{"formula": "(2×1) reconstruction of clean Si(001)", "case": "band of the symmetric Ge-H stretch of GeH2 bonded to two Ge (one mode per cell) at the reacting site after the step Ge2H6(g) → Ge2H5* + H* (at neighbouring atoms of two dimers in one row (bare Si and bare Ge)), in-plane cell area of 2.4 nm²", "xc": "r²SCAN+rVV10", "remark": "the product may have lower forms", "average bond length for the stretching mode [Å]": 1.529, "longitudinal interatomic force constant (Cartesian IFC) of the bond [eV/Å²]": 16.0}
{"formula": "Q³ α-cristobalite SiO2(101) surface (4.9 SiOH nm⁻²)", "case": "band of the O-H stretch of weakly hydrogen-bonded OH bonded to Ru and Si (one mode per cell) at the reacting site after the step O-Ru(EtCp)* + N2H4 → O-Ru(NHNH2)* + EtCpH (earlier: Ru(EtCp)(dmpd) binds at O-H and loses dmpd as Hdmpd; dmpd = 2,4-dimethylpentadienyl), in-plane cell area of 1.6 nm²", "xc": "rev-vdW-DF2", "remark": "the product may have lower forms", "average bond length for the stretching mode [Å]": 0.987}